crystal; system; functional; remark; quadrupole coupling C_Q of ²H [MHz]; field-gradient asymmetry η
InGaZnO4 in the amorphous state; "H atom (of a hydroxyl; nearest O at 0.967 and 2.15 Å; its O has Ga at 1.91 Å (which has 4 O), Ga at 2.12 Å (5 O)) at interstitial H (charge -1; as a hydroxyl; nearest metals Ga at 2.6 Å, Ga at 2.7 Å, In at 2.9 Å, Ga at 3.0 Å and Ga at 3.4 Å)"; DFT (r2SCAN); "such values missed their lab check, which had only other elements; a learned potential made the glass; metals trap two of the electrons, and in HSE06 such forms are almost never as stable as charge +1; includes a lasting rearrangement of the glass"; 0.293; 0.05
amorphous mixed oxide of indium, gallium and zinc in the atomic proportions 10:1:1; "H atom (neighbours Zn at 1.78 Å (which has 5 O), In at 1.92 Å (6 O); nearest O at 2.50 and 2.57 Å) at interstitial H (charge -1; as H on metal; nearest metals Zn at 1.8 Å, In at 1.9 Å, In at 2.9 Å, In at 3.3 Å and In at 3.4 Å)"; DFT (r2SCAN); "such values missed their lab check, which had only other elements; a learned potential made the glass; the structure isn't a minimum in HSE06; usually not the lowest form at this charge"; 0.038; 0.56
amorphous In-Zn oxide (In:Zn = 1:3); "H atom (neighbours Zn at 1.58 Å (which has 3 O), In at 1.95 Å (5 O); nearest O at 2.54 and 2.85 Å) at interstitial H (charge -1; as H on metal; nearest metals Zn at 1.6 Å, In at 1.9 Å, Zn at 2.4 Å, Zn at 3.1 Å and Zn at 3.4 Å)"; DFT (r2SCAN); "such values missed their lab check, which had only other elements; a learned potential made the glass; usually not the lowest form at this charge"; 0.088; 0.14
amorphous In-Ga oxide (In:Ga = 1:1); "H atom (neighbours Ga at 1.62 Å (which has 4 O), In at 2.04 Å (5 O); nearest O at 2.41 and 2.42 Å) at interstitial H (charge -1; as H on metal; nearest metals Ga at 1.6 Å, In at 2.0 Å, Ga at 2.7 Å, In at 2.7 Å and Ga at 3.3 Å)"; HSE06 on r2SCAN geometries; "such values missed their lab check, which had only other elements; a learned potential made the glass; usually not the lowest form at this charge"; 0.082; 0.14
amorphous indium gallium oxide with an atomic In:Ga ratio of 1:2; "H atom (of a hydroxyl; nearest O at 0.970 and 1.94 Å; its O has In at 2.18 Å (which has 5 O), In at 2.21 Å (5 O)) at interstitial H (charge -1; as a hydroxyl; nearest metals Ga at 2.3 Å, In at 2.5 Å, In at 2.5 Å, In at 2.8 Å and Ga at 3.1 Å)"; HSE06 on r2SCAN geometries; "such values missed their lab check, which had only other elements; a learned potential made the glass; metals trap two of the electrons, and in HSE06 such forms are almost never as stable as charge +1; includes a lasting rearrangement of the glass"; 0.276; 0.11
amorphous indium zinc oxide with an atomic In:Zn ratio of 2:1; "H atom (neighbours Zn at 1.74 Å (which has 3 O), In at 1.85 Å (4 O); nearest O at 2.65 and 2.78 Å) at interstitial H (charge -1; as H on metal; nearest metals Zn at 1.7 Å, In at 1.9 Å, Zn at 2.8 Å, Zn at 3.0 Å and Zn at 3.4 Å)"; LAK on r2SCAN geometries; "such values missed their lab check, which had only other elements; a learned potential made the glass; usually not the lowest form at this charge; includes a lasting rearrangement of the glass"; 0.064; 0.26
amorphous indium zinc oxide with an atomic In:Zn ratio of 5:1; "H atom (neighbours In at 2.02 Å (which has 5 O), In at 2.13 Å (4 O), In at 2.40 Å (5 O); nearest O at 2.56 and 2.69 Å) at an O vacancy holding one H (charge +1; as H on metal; the missing O was bonded to 4 In; nearest metals In at 2.1 Å, In at 2.2 Å, In at 2.2 Å, In at 2.4 Å and In at 3.8 Å)"; LAK on r2SCAN geometries; "such values missed their lab check, which had only other elements; a learned potential made the glass; includes a lasting rearrangement of the glass"; 0.036; 0.09
amorphous mixed oxide of indium, gallium and zinc in the atomic proportions 1:3:2; "H atom (neighbours Ga at 1.56 Å (which has 3 O), Zn at 1.78 Å (4 O); nearest O at 2.37 and 2.53 Å) at interstitial H (charge -1; as H on metal; nearest metals Ga at 1.6 Å, Zn at 1.8 Å, Ga at 3.1 Å, In at 3.2 Å and Ga at 3.3 Å)"; DFT (r2SCAN); "such values missed their lab check, which had only other elements; a learned potential made the glass; usually not the lowest form at this charge"; 0.102; 0.13
amorphous Ga-Zn oxide (Ga:Zn = 5:1); "H atom (neighbours Ga at 1.55 Å (which has 3 O), Ga at 2.13 Å (3 O); nearest O at 2.69 and 2.76 Å) at an O vacancy holding one H (charge -1; as H on metal; the missing O was bonded to 3 Ga; nearest metals Ga at 1.6 Å, Ga at 2.1 Å, Ga at 2.2 Å, Zn at 3.2 Å and Ga at 3.6 Å)"; LAK on r2SCAN geometries; "such values missed their lab check, which had only other elements; a learned potential made the glass; metals trap two of the electrons"; 0.087; 0.10
amorphous mixed oxide of indium, gallium and zinc in the atomic proportions 3:2:1; "H atom (of a hydroxyl; nearest O at 0.974 and 1.90 Å; its O has Ga at 1.96 Å (which has 5 O), In at 2.21 Å (5 O), In at 2.46 Å (6 O)) at an O vacancy holding two H (charge +2; as one H on metal and a hydroxyl; the missing O was bonded to 2 In and 2 Ga; nearest metals Ga at 1.7 Å, In at 2.3 Å, In at 2.4 Å, Ga at 2.6 Å and In at 3.5 Å)"; HSE06 on r2SCAN geometries; "such values missed their lab check, which had only other elements; a learned potential made the glass"; 0.268; 0.09
amorphous In-Ga-Zn oxide (In:Ga:Zn = 1:2:1); "H atom (of a hydroxyl; nearest O at 0.975 and 2.15 Å; its O has Ga at 1.89 Å (which has 4 O), In at 2.23 Å (6 O)) at interstitial H (charge +1; as a hydroxyl; nearest metals Ga at 2.5 Å, In at 2.7 Å, In at 3.0 Å, Zn at 3.0 Å and Ga at 3.1 Å)"; HSE06 on r2SCAN geometries; "such values missed their lab check, which had only other elements; a learned potential made the glass"; 0.268; 0.08
amorphous gallium zinc oxide with an atomic Ga:Zn ratio of 1:5; "H atom (of a hydroxyl; nearest O at 0.992 and 1.59 Å; its O has Zn at 2.01 Å (which has 4 O), Zn at 2.04 Å (4 O), Zn at 2.11 Å (4 O)) at interstitial H (charge -1; as a hydroxyl; nearest metals Zn at 2.4 Å, Ga at 2.4 Å, Zn at 2.5 Å, Zn at 2.7 Å and Zn at 2.7 Å)"; LAK on r2SCAN geometries; "such values missed their lab check, which had only other elements; a learned potential made the glass; metals trap two of the electrons, and in HSE06 such forms are almost never as stable as charge +1; includes a lasting rearrangement of the glass"; 0.199; 0.01
amorphous mixed oxide of indium, gallium and zinc in the atomic proportions 1:4:1; "H atom (neighbours Ga at 1.66 Å (which has 4 O), Ga at 1.76 Å (4 O); nearest O at 2.27 and 2.28 Å) at interstitial H (charge -1; as H on metal; nearest metals Ga at 1.7 Å, Ga at 1.8 Å, Ga at 2.6 Å, Zn at 2.7 Å and In at 3.1 Å)"; HSE06 on r2SCAN geometries; "such values missed their lab check, which had only other elements; a learned potential made the glass; usually not the lowest form at this charge"; 0.097; 0.07
amorphous Ga2O3; "H atom (of a hydroxyl; nearest O at 1.009 and 1.60 Å; its O has Ga at 1.86 Å (which has 4 O), Ga at 1.95 Å (5 O)) at an O vacancy holding two H (charge +2; as one H on metal and a hydroxyl; the missing O was bonded to 3 Ga; nearest metals Ga at 1.7 Å, Ga at 2.1 Å, Ga at 2.9 Å, Ga at 3.3 Å and Ga at 3.4 Å)"; LAK on r2SCAN geometries; "such values missed their lab check, which had only other elements; a learned potential made the glass"; 0.170; 0.07
amorphous gallium zinc oxide with an atomic Ga:Zn ratio of 1:1; "H atom (of a hydroxyl; nearest O at 0.969 and 2.42 Å; its O has Zn at 1.91 Å (which has 4 O), Zn at 1.99 Å (3 O)) at interstitial H (charge -1; as a hydroxyl; nearest metals Zn at 2.5 Å, Zn at 2.6 Å, Zn at 3.0 Å, Ga at 3.0 Å and Zn at 3.2 Å)"; HSE06 on r2SCAN geometries; "such values missed their lab check, which had only other elements; a learned potential made the glass; metals trap two of the electrons"; 0.294; 0.04
amorphous In-Ga-Zn oxide (In:Ga:Zn = 1:1:4); "H atom (neighbours Ga at 1.63 Å (which has 3 O), Zn at 1.80 Å (3 O); nearest O at 2.83 and 2.89 Å) at an O vacancy holding two H (charge +2; as one H on metal and a hydroxyl; the missing O was bonded to 1 In, 1 Ga and 2 Zn; nearest metals Ga at 1.9 Å, Zn at 2.0 Å, In at 2.6 Å, Ga at 3.3 Å and Zn at 3.5 Å)"; DFT (r2SCAN); "such values missed their lab check, which had only other elements; a learned potential made the glass; the structure isn't a minimum in HSE06"; 0.062; 0.45
amorphous mixed oxide of indium, gallium and zinc in the atomic proportions 5:1:3; "H atom (neighbours Ga at 1.65 Å (which has 3 O), Zn at 1.74 Å (3 O); nearest O at 2.56 and 2.68 Å) at an O vacancy holding one H (charge +1; as H on metal; the missing O was bonded to 1 In, 1 Ga and 1 Zn; nearest metals Ga at 1.7 Å, Zn at 1.8 Å, In at 2.3 Å, Zn at 3.4 Å and In at 3.5 Å)"; HSE06 on r2SCAN geometries; "such values missed their lab check, which had only other elements; a learned potential made the glass"; 0.072; 0.47